AgTlCoCl4 (space group I-4), spins parallel / PBEsol+U / volume: 28.9 Å³/atom
Mo2RhPt (space group Cmmm) / r2SCAN / formation energy: -0.25 eV/atom
Al2Zr2TeSe (space group P4mm), +1% biaxial strain in the (110) plane / PET-OMat-S (machine-learned potential) / energy relative to the unstrained cell: 0.876 meV/atom / mean in-plane stress, positive in tension: 0.642 GPa
MgPo (space group F-43m) / PBEsol / mean electron effective mass: 0.08 m_e
In4AlAs5 (space group Cm), -0.75% biaxial strain in the (100) plane / PBEsol / energy relative to the unstrained cell: 1.061 meV/atom / mean in-plane stress, positive in tension: -0.830 GPa
Nb2Si (space group I4/mcm) / r2SCAN / density: 7.275 g/cm³ / mean distance to the nearest neighbour: 2.613 Å / lattice constant a: 6.184 Å / lattice constant c: 5.107 Å / mean distance from the Nb site to its 5 nearest neighbours: 2.686 Å
fct CoPt, -1.5% biaxial strain in the (001) plane / PET-OMat-S (machine-learned potential) / energy relative to the unstrained cell: 5.926 meV/atom / mean in-plane stress, positive in tension: -4.800 GPa
Sc4NO3 (space group Pm-3m) / SevenNet-l3i5 (machine-learned potential) / lowest optical phonon at the zone centre (negative if imaginary): 175.5 cm⁻¹